Computed values

When the conversion of hexafluoroacetylacetonate and CH3CH2OH to hexafluoroacetylacetone (enol) and CH3CH2O on ruthenium (0001) (all species adsorbed) (Hhfac: hexafluoroacetylacetone (enol), hfac: hexafluoroacetylacetonate) is calculated with harmonic transition-state theory on r²SCAN+rVV10//rev-vdW-DF2 (remark: the same calculation in rev-vdW-DF2 missed its lab check on barriers; a lower minimum lies just before the saddle; no saddle was found on the path), the log10 of the forward rate constant in s⁻¹ (200 °C, per site at unit coverages) is 11.7, the log10 of the forward rate constant in s⁻¹ (300 °C, per site at unit coverages) is 11.8 and the log10 of the forward rate constant in s⁻¹ (400 °C, per site at unit coverages) is 11.9.
We ran harmonic transition-state theory on r²SCAN+rVV10//rev-vdW-DF2 on the reaction MoO2Cl2* → MoOCl2* + O* on Mo(110) precovered with 23.2 B per nm² (1.12 nm² cell) (remark: the same calculation in rev-vdW-DF2 missed its lab check on clean surfaces' barriers; may be too fast, as any rise to the separated fragments isn't counted) and found that its log10 of the forward rate constant in s⁻¹ (200 °C) is 7.7, its log10 of the forward rate constant in s⁻¹ (300 °C) is 8.5, its log10 of the forward rate constant in s⁻¹ (400 °C) is 9.1 and its log10 of the reaction probability per collision from the gas (300 °C) is 0.0.